Computed values

Formula  Case  Functional  Remark  Result
hydroxylated α-cristobalite SiO₂(101) (single silanols, 4.9 OH/nm²)  band of the bend of CH bonded to two C and Hf (mixed with the C-C stretch of CH bonded to two C and Hf; the 3rd highest in wavenumber of 6 such; 2 modes per cell) at the reacting site after the step O-Hf(C5H5)(NMe2)2* → O-HfH(C5H5)(NMe2)* + MeN=CH2 (earlier: HfCp(NMe2)3 binds at O-H and loses NMe2 as HNMe2), 1.6 nm² cell  DFT-PBEsol  not checked against measurements; the product may have lower forms  IIR per cell (E ⊥ surface) 14 km/mol
aqueous cleavage of the Si-O bond of Si(OH)2-O in the ring Si(OH)2O(SiH2O)2 (a cluster model of strained SiO2) by acid hydrolysis with H3O⁺  3 further explicit waters, etchant at 1 mol/L, associative path  ωB97M-V/C-PCM//B3LYP-D4  this method missed its lab check; in ωB97M-V/SMD it lies below a neighboring minimum, so is no barrier from that side; probably too high, as the hydronium must stay beside the bond  ΔG‡(TS1) vs. separated reactants (Si–O formation, 25 °C) 74.8 kJ/mol; G(TS2) − G(separated reactants) for H transfer at 25 °C 93.8 kJ/mol; Gibbs free energy of TS3 (Si-O bond cleavage and H transfer) relative to the separated reactants at 25 °C 89.1 kJ/mol